Simulation summary

compound & theory & remark & log10 of the upper limit to the high-pressure-limit rate constant (s⁻¹) at 200 °C & log10 of the upper limit to the high-pressure-limit rate constant (s⁻¹) at 300 °C & log10 of the upper limit to the high-pressure-limit rate constant (s⁻¹) at 400 °C \\
\hline
gas-phase reaction Al(GeH3)Cl2 → AlCl2 + GeH3 & a collision-limit estimate on r²SCAN-D4//PBE0-D3(BJ) & not checked against measurements & -12.6 & -7.5 & -3.8 \\